DFT results

Within TASK, oxygen vacancy near the a-Al₂O₃/a-SiO₂ interface (z = 4.1 Å into a-Al₂O₃ (z = 0 at interface 2), bonding neighbors: 3 Al) (remark: one site in one model; a metastable level in HSE06; includes a wider rearrangement of the stack; the carrier is trapped on other atoms nearby; the same calculation in HSE06 missed its lab check) is found to have a transition level above valence band of amorphous Al2O3 (+1/0) of 4.33 eV.